HSE12s+SOC gives LaNi2In in R-3m a calculated bandgap energy of 0.0 eV.